Computed values

## gaseous dimanganese decacarbonyl (Mn2(CO)10), Mn atom (bonded to 5 C and Mn; one of 2 alike), in the isolated-molecule limit
RPBE ΔSCF on r2SCAN+rVV10 geometries results
remark: its lab check passed, but lacked some of these elements; less sure for a transition metal in a compound
core-level Mn 2p3/2 binding-energy shift (relative to Mn bonded to 8 C in gaseous Mn(MeCp)(CO)3): 0.76 eV